DFT results

| Formula | Symmetry | Case | Theory | Result |
|---|---|---|---|---|
| Pd6Si4Sr | P-6m2, No. 187 | neutral Si_Pd (11-fold site), 33-atom supercell | PBEsol | density of states within about 0.4 eV of the Fermi energy 0.392 states/eV per atom |
| Co9NbTa2 | R-3m, No. 166 | - | HSEsol | computed Eg 0.00 eV |